DFT (PBEsol) predicts that Ca4Bi6O13 (Amm2) has a static dielectric constant of 24.5.
DFT (r2SCAN) predicts that Cs$_2$S$_2$O$_5$ (P1) has a static dielectric constant of 5.6.
DFT (PBEsol) gives B$_4$As$_3$P (P-43m) (remark: doubtful) a static dielectric constant of 9.9.
DFT (PBEsol) predicts that K$_3$Ag$_3$Bi$_2$ (R-3m) (remark: doubtful) has a static dielectric constant of 16.4.
DFT (r2SCAN) gives Ba3CaTa2O9 (P-3m1) (+4.5% shear strain between [1-100] and [11-20]) a static dielectric constant of 64.0. As measured, unstrained Ba3CaTa2O9 (perovskite, P-3m1) has a static permittivity of 30 (ceramic, microwave, 7 GHz).
DFT (r2SCAN) predicts that Mg$_4$Zn$_2$S$_3$Se$_3$ (P3m1) has a static dielectric constant of 7.5.
DFT (r2SCAN) predicts that Rb$_2$AuAgTe$_2$ (C2/m) (cell parameters taken from Rb$_2$AuAgSe$_2$) has a static dielectric constant of 6.9.
DFT (PBEsol) gives Ba$_3$SrHf$_2$Se$_8$ (C2) a static dielectric constant of 10.8.